First-principles data

Ru (P63/mmc), Be_Ru at the (0001) I1 stacking fault by r2SCAN meta-GGA (remark: not checked against measurements; the reference site may not be converged) => segregation energy (on the site nearest the fault plane, negative if bound) -0.129 eV, segregation energy (on the lowest site near the fault, negative if bound) -0.164 eV
a free-standing (001) film of 6 cation layers cut from monoclinic (P21/c) HfO2, 2×1 cell, bare, doped with 1 Ti for Hf per 53 Å² cell, dopants in the middle layers by PBEsol on r2SCAN+rVV10 geometries (remark: not checked against measurements) => solution energy (taking up rutile TiO2 and giving off monoclinic HfO2) 0.251 eV per Ti, magnitude of the change on doping in the vacuum-level step 0.02 eV
4H-SiC, H–Cl complex (H_i–Cl_C), 4H polytype, charge -1, C1 but nearly Cs symmetry, local vibrational mode: the 2nd highest of 3 by r2SCAN meta-GGA => isotope shift of the harmonic wavenumber (D in place of the defect's H) -369.6 cm-1, harmonic H/D wavenumber ratio (D in place of the defect's H) 1.351
Hf5Sn4 (P63/mcm), r²SCAN geometry by PBEsol + Boltzmann transport with a constant mean free path (remark: the same calculation in r2SCAN missed its lab check; so anisotropic that a polycrystal's value can lie far from the mean) => ordinary weak-field Hall coefficient at 295 K (negative if electron-like) (field along a) 3.51 ×10⁻¹⁰ m³/C, ordinary weak-field Hall coefficient at 295 K (negative if electron-like) (field along c) 2.72 ×10⁻¹⁰ m³/C, ordinary weak-field Hall coefficient at 295 K (negative if electron-like) (averaged over directions) 3.25 ×10⁻¹⁰ m³/C
TlMo6Se8 (R-3), r²SCAN geometry by LAK => mean Fermi velocity 1.64 ×10⁵ m/s
reduced-density amorphous InGaZnO4 (ρ = 5.24 g cm⁻³), O atom (of a hydroxyl; neighbours Ga at 2.02 Å (which has 5 O), In at 2.06 Å (5 O); H at 0.981 Å; 0.98 Å from the defect) at interstitial H (charge +1; as a hydroxyl; nearest metals Ga at 2.5 Å, Ga at 2.6 Å, Zn at 2.6 Å, In at 2.7 Å and Ga at 2.9 Å), 1 eV line broadening, absolute energy scale set by the measured peak of ZnO by r2SCAN with a full core hole (remark: not checked against measurements; a learned potential made the glass) => peak cross-section of the O K-edge absorption (the only peak) 1.14 Mb
electron-impact ion-pair formation from gas-phase ReF4 giving ReF3⁺ and F⁻ by ωB97M-V//ωB97X-D3(BJ) (remark: not checked against measurements) => thermochemical threshold energy at 0 K 10.25 eV
Mo (Im-3m), jump of one solute Al atom into a neighboring Mo vacancy, 2.73 Å jump with fractional vector 0.5, 0.5, 0.5 by RPBE + a wind-force scattering model (remark: the same calculation in r2SCAN missed its lab check; its sign is often wrong in transition metals) => electron-wind coefficient K, the wind's effective charge times the resistivity (negative if pushed along the electron flow) (current along the jump) 45 μΩ cm
gallium-doped tetragonal ZrO2 (space group P42/nmc) with Ga on 6.25% of its cation sites and compensating vacancies on 1.56% of its O sites, polar-phase (001) in-plane lattice, ε_∥ = -3%, this phase in its lowest-energy epitaxial orientation, single quasirandom Zr30Ga2O63 supercell by r2SCAN meta-GGA (remark: the same calculation in r2SCAN+rVV10 missed its lab check) => mean static permittivity (at fixed strain) 39.6, static permittivity normal to the film (at fixed strain, with its fourfold axis along the film's normal) 18.3, lowest principal static permittivity (at fixed strain) 18.2, middle principal static permittivity (at fixed strain) 43.3, highest principal static permittivity (at fixed strain) 57.3
gas-phase ion-pair formation e⁻ + GaMe3(AsH3) → GaMe3⁻ + AsH3⁺ + e⁻ by PBE0-D3(BJ)//ωB97X-D3(BJ) (remark: not checked against measurements) => thermochemical threshold energy at 0 K 10.09 eV
electron-impact ion-pair formation from gas-phase InBrI giving InI⁺ and Br⁻ by PBE0-D3(BJ)//ωB97X-D3(BJ) (remark: not checked against measurements) => thermochemical threshold energy at 0 K 7.08 eV
silicon-rich amorphous SiN:H containing 13 at.% hydrogen (modeled as Si52N56H16), reaction Si-N + HF → Si-F + H-N of one molecule with one Si-N bond, reaction at the bond whose TS lies lowest of those examined by r2SCAN on r2SCAN+rVV10 geometries (remark: barely checked against measurements; the glass is a bond-switching model; probably about 0.2 eV too low, to judge by coupled cluster on molecules; the molecule may have easier ways to react; the attacked bond doesn't fully break) => activation barrier (from the molecule's lowest state beside the bond) 0.43 eV
bare anatase-phase TiO2 (101) substrate, surface Ti atom (bonded to 5 O, and to O of the adsorbate; 0.7 Å below the adsorbate-free surface's top heavy atom) beside intact adsorbed HCOOH, coverage 0.86 × 10¹⁴ cm⁻² by HSE06 ΔSCF on r2SCAN+rVV10 geometries (remark: its calibration, in a metal, may not carry over; less sure for a transition metal in a compound) => core-level Ti 2p3/2 binding energy (from the vacuum level of the adsorbate-free surface, calibrated to one measured line) 463.83 eV
amorphous mixed oxide of indium, gallium and zinc in the atomic proportions 1:3:2, Zn atom (bonded to 4 O; 2.74 Å from the defect) at an O vacancy (charge +2; the missing O was bonded to 3 Ga; nearest metals Ga at 1.9 Å, Ga at 1.9 Å, Ga at 2.4 Å, Zn at 2.7 Å and Zn at 3.1 Å) by HSE06 on r2SCAN geometries (remark: such values missed their lab check; a learned potential made the glass) => quadrupole coupling C_Q of ⁶⁷Zn -22.9 MHz
CH3NH* dissociation to CH3N* + H* at the (111) surface of copper by harmonic transition-state theory on RPBE//rev-vdW-DF2 => log10 of the forward rate constant in s⁻¹ (200 °C) 0.5, log10 of the forward rate constant in s⁻¹ (300 °C) 2.7, log10 of the forward rate constant in s⁻¹ (400 °C) 4.3, log10 of the backward rate constant in s⁻¹ (300 °C, per site at unit coverages) 5.1
aqueous cleavage of the Si-O bond of Si(OH)3-OAl(OH)3⁻ (a cluster model of a silicate of Al) by OH⁻, explicit solvation by 3 further H2O, 1 mol dm⁻³ etchant, by an associative mechanism by LC-ωPBE-D3(BJ)/SMD//B3LYP-D4 (remark: this method missed its lab check; in ωB97M-V/SMD it lies below a neighboring minimum, so is no barrier from that side; continuum solvation is poor at so high a charge; includes the metal's uptake of water; the metal may hold too few waters; forms with a further bridge, which can be much lower, were left out) => Gibbs energy of the second transition state relative to the separated reactants (H transfer, 25 °C) 73.3 kJ/mol, Gibbs energy of the third transition state relative to the separated reactants (Si-O breaks, 25 °C) 81.7 kJ/mol